Au4GeBi2 (P21/m), neutral Au-on-Bi antisite (next to 6 Au and 1 Ge), 28-atom cell | PBEsol | average outward relaxation of the first-neighbor shell around the defect: -0.126 angstrom | largest displacement of a host atom: 0.345 angstrom
ordered Ba2AsCl0.5I0.5 (P2/m), neutral V_{Cl}, 32-atom host supercell | r2SCAN | average outward relaxation of the first-neighbor shell around the defect: 0.048 angstrom | largest displacement of a host atom: 0.057 angstrom
ordered Ga0.75Al0.25As0.75Sb0.25 (R3m), neutral V_{Al} (next to 1 As and 3 Sb), 48-atom host supercell | r2SCAN | average outward relaxation of the first-neighbor shell around the defect: -0.335 angstrom | largest displacement of a host atom: 0.395 angstrom
Al4Co2NiPt (R-3m), neutral Co_{Ni}, 32-atom host supercell | r2SCAN | average outward relaxation of the first-neighbor shell around the defect: -0.028 angstrom | largest displacement of a host atom: 0.029 angstrom
Al3CuGa4La2 (P-4m2), neutral V_{La}, 30-atom host supercell | r2SCAN | average outward relaxation of the first-neighbor shell around the defect: -0.025 angstrom | largest displacement of a host atom: 0.123 angstrom
Al6InP7 (I-4m2), neutral V_{P} (site 3 of 4), 28-atom host supercell | r2SCAN | average outward relaxation of the first-neighbor shell around the defect: -0.106 angstrom | largest displacement of a host atom: 0.753 angstrom
HfO8SiTi2 (P2), neutral V_{Ti} (site 2 of 2), 24-atom host supercell | r2SCAN | average outward relaxation of the first-neighbor shell around the defect: 0.146 angstrom | largest displacement of a host atom: 0.467 angstrom
CaHf3Pd12 (P4/mmm), neutral V_{Hf} (site 1 of 2), 32-atom host supercell | r2SCAN | average outward relaxation of the first-neighbor shell around the defect: -0.024 angstrom | largest displacement of a host atom: 0.209 angstrom
MgAg3 (C2/m), neutral Mg-on-Ag antisite (site 3 of 3), 32-atom cell | r2SCAN | average outward relaxation of the first-neighbor shell around the defect: 0.018 angstrom | largest displacement of a host atom: 0.095 angstrom
ordered FeGa0.5Al0.5 (Pm-3m), neutral Fe_{Ga} (site 2 of 2), 32-atom host supercell | r2SCAN | average outward relaxation of the first-neighbor shell around the defect: 0.065 angstrom | largest displacement of a host atom: 0.323 angstrom
CdF6MnTl2 (Fm-3m), neutral Mn_{Tl}, 30-atom host supercell | r2SCAN | average outward relaxation of the first-neighbor shell around the defect: -0.193 angstrom | largest displacement of a host atom: 0.940 angstrom
S7SeTaW3 (Pm), neutral V_{S} (site 6 of 7), 24-atom host supercell | r²SCAN+D3(BJ) | average outward relaxation of the first-neighbor shell around the defect: -0.035 angstrom | largest displacement of a host atom: 0.043 angstrom
AgMg4PdPt2 (R-3m), neutral Pd_{Mg} (14-fold site), 32-atom host supercell | r2SCAN | average outward relaxation of the first-neighbor shell around the defect: -0.009 angstrom | largest displacement of a host atom: 0.064 angstrom
MnPd7 (Fm-3m), neutral Mn vacancy, 32-atom cell | PBEsol (remark: not the ground state) | average outward relaxation of the first-neighbor shell around the defect: -0.013 angstrom | largest displacement of a host atom: 0.013 angstrom
C6Si5W (Pmm2), neutral V_{W}, 48-atom host supercell | r2SCAN | average outward relaxation of the first-neighbor shell around the defect: 0.095 angstrom | largest displacement of a host atom: 0.235 angstrom
Ge6Ir7Ti4 (Im-3m), neutral Ge_{Ir} (6-fold site), 34-atom host supercell | r2SCAN | average outward relaxation of the first-neighbor shell around the defect: 0.040 angstrom | largest displacement of a host atom: 0.040 angstrom
CHf4N5Zr2 (C2/m), neutral C_{N} (site 3 of 3), 36-atom host supercell | r2SCAN | average outward relaxation of the first-neighbor shell around the defect: -0.027 angstrom | largest displacement of a host atom: 0.033 angstrom
Ir3Ti4 (P-1), neutral V_{Ti} (site 5 of 5), 28-atom host supercell | r2SCAN | average outward relaxation of the first-neighbor shell around the defect: -0.023 angstrom | largest displacement of a host atom: 0.215 angstrom
AuCr4GaS8 (F-43m), neutral V_{S} (next to 1 Au and 3 Cr), 28-atom host supercell | r2SCAN (remark: not the ground state) | average outward relaxation of the first-neighbor shell around the defect: 0.159 angstrom | largest displacement of a host atom: 0.367 angstrom
ordered Ba0.25Sr0.5Ca0.25Se (P2/m), neutral Ca_{Sr} (site 1 of 2), 32-atom host supercell | r2SCAN | average outward relaxation of the first-neighbor shell around the defect: -0.071 angstrom | largest displacement of a host atom: 0.077 angstrom
AgAu4Pt (Cmmm), neutral V_{Ag}, 36-atom host supercell | r2SCAN | average outward relaxation of the first-neighbor shell around the defect: -0.061 angstrom | largest displacement of a host atom: 0.126 angstrom
Cl6MoNa (R-3), neutral V_{Na}, 32-atom host supercell | r2SCAN | average outward relaxation of the first-neighbor shell around the defect: -0.031 angstrom | largest displacement of a host atom: 0.106 angstrom
Hf2S8TaZr (P2/m), neutral Zr_{Hf} (site 1 of 2), 24-atom host supercell | r²SCAN+D3(BJ) | average outward relaxation of the first-neighbor shell around the defect: 0.018 angstrom | largest displacement of a host atom: 0.018 angstrom
Hf3Fe8Ga (Cm), neutral Fe-on-Hf antisite (next to 12 Fe, 3 Ga and 1 Hf), 36-atom cell | PBEsol | average outward relaxation of the first-neighbor shell around the defect: -0.053 angstrom | largest displacement of a host atom: 0.149 angstrom
Y6RuIn2 (P-62m), neutral In-on-Y antisite (13-fold site), 54-atom cell | r2SCAN | average outward relaxation of the first-neighbor shell around the defect: -0.063 angstrom | largest displacement of a host atom: 0.508 angstrom
Cd5Pb2Te7 (P1), neutral V_{Te} (site 1 of 7), 28-atom host supercell | PBEsol | average outward relaxation of the first-neighbor shell around the defect: -0.239 angstrom | largest displacement of a host atom: 0.868 angstrom
Cu3LiMnSe4 (P-43m), neutral Cu_{Mn}, 36-atom host supercell | PBEsol | average outward relaxation of the first-neighbor shell around the defect: 0.078 angstrom | largest displacement of a host atom: 0.078 angstrom
Al2N3Sc (P-6m2), neutral V_{Al} (site 3 of 3), 48-atom host supercell | r2SCAN | average outward relaxation of the first-neighbor shell around the defect: 0.279 angstrom | largest displacement of a host atom: 0.296 angstrom
LuPtSn (P31m), neutral V_{Lu}, 27-atom host supercell | r2SCAN | average outward relaxation of the first-neighbor shell around the defect: -0.002 angstrom | largest displacement of a host atom: 0.157 angstrom
Cd5S3Te3Zn (Cm), neutral Te_{Cd} (site 4 of 5), 36-atom host supercell | r2SCAN | average outward relaxation of the first-neighbor shell around the defect: 0.152 angstrom | largest displacement of a host atom: 0.333 angstrom
Ti2NbGe2 (P4/mbm), neutral Ti vacancy, 40-atom cell | r2SCAN | average outward relaxation of the first-neighbor shell around the defect: -0.110 angstrom | largest displacement of a host atom: 0.217 angstrom
ordered Sn0.5Ge1.5C (P3m1), neutral V_{Ge} (site 1 of 3), 24-atom host supercell | r2SCAN (remark: doubtful: the result may have an error that comes from the set-up or the analysis) | average outward relaxation of the first-neighbor shell around the defect: 0.212 angstrom